crystal; symmetry; functional; result
rhombohedral LiNbF6; R-3; optB86b-vdW; "theoretical density 3.63 g/cm3; energy above the convex hull of competing phases 32 meV per atom"
rhombohedral SrSnS2; R-3m; DFT-r2SCAN; "theoretical density 4.23 g/cm3; energy above the convex hull of competing phases 99 meV per atom; cohesive energy per atom 4.11 eV per atom"
rhombohedral KHf2TiN4; R-3m; DFT-r2SCAN; "theoretical density 8.19 g/cm3; energy above the convex hull of competing phases 79 meV per atom; cohesive energy per atom 6.29 eV per atom; DOS at the Fermi level 0.26 per eV per atom"
trigonal Bi2Se; P-3m1; r2SCAN+rVV10; "theoretical density 8.67 g/cm3; energy above the convex hull of competing phases 6 meV per atom; cohesive energy per atom 2.84 eV per atom; DOS at the Fermi level 0.05 per eV per atom"
Ni18Ge7Si2; P-6m2; DFT-r2SCAN; "theoretical density 8.57 g/cm3; energy above the convex hull of competing phases 4 meV per atom; cohesive energy per atom 4.78 eV per atom; DOS at the Fermi level 0.27 per eV per atom"
rhombohedral ordered Sr0.5Ca0.5Te; R-3m; r2SCAN+rVV10; "theoretical density 4.62 g/cm3; energy above the convex hull of competing phases 6 meV per atom; cohesive energy per atom 4.27 eV per atom"
tetragonal ordered Rh2ZnSn0.5Ge0.5; P4/mmm; r2SCAN+rVV10; "theoretical density 10.84 g/cm3; energy above the convex hull of competing phases 32 meV per atom; cohesive energy per atom 4.81 eV per atom; DOS at the Fermi level 0.29 per eV per atom"
monoclinic CoAsP; P2_1/c; DFT-r2SCAN; "theoretical density 6.47 g/cm3; energy above the convex hull of competing phases -2 meV per atom; cohesive energy per atom 4.06 eV per atom"
orthorhombic Ba2Co2O5; Imma; r2SCAN+U; theoretical density 6.08 g/cm3
Ag3Ge5P6; I-43m; DFT-r2SCAN; "theoretical density 5.21 g/cm3; energy above the convex hull of competing phases -13 meV per atom; cohesive energy per atom 3.50 eV per atom"
monoclinic Sc6Hf4C8Bi; P2/m; DFT-r2SCAN; "theoretical density 7.67 g/cm3; energy above the convex hull of competing phases 35 meV per atom; cohesive energy per atom 6.76 eV per atom; DOS at the Fermi level 0.18 per eV per atom"
rhombohedral HfSi2N4; R-3m; DFT-r2SCAN; "theoretical density 6.17 g/cm3; cohesive energy per atom 6.24 eV per atom"
monoclinic InGaO3; C2/m; DFT-r2SCAN; "theoretical density 6.26 g/cm3; energy above the convex hull of competing phases -1 meV per atom; cohesive energy per atom 4.72 eV per atom"
SrNiO3; P63cm; r2SCAN+U; "theoretical density 5.36 g/cm3; energy above the convex hull of competing phases -49 meV per atom"
monoclinic ordered IrGe0.5Si0.5; P2_1/c; DFT-r2SCAN; "theoretical density 13.59 g/cm3; energy above the convex hull of competing phases -7 meV per atom; cohesive energy per atom 6.26 eV per atom; DOS at the Fermi level 0.38 per eV per atom"
tetragonal Cd3GeTe4; I-42m; r2SCAN+rVV10; "theoretical density 5.39 g/cm3; cohesive energy per atom 2.55 eV per atom"